bare (0001)-oriented ruthenium surface, surface Ru atom (bonded to H and 9 Ru; level with the adsorbate-free surface's top heavy atom; one of 2 alike) beside the adsorbed product of the step BH3 → BH2* + H*, 0.99 nm⁻² coverage
functional: r2SCAN on r2SCAN+rVV10 geometries
remark: the product may have lower forms
ground-state QTAIM charge of Ru: 0.01 e
Bader atomic charge q(Ru) in the core-hole final state, hole charge counted: -0.27 e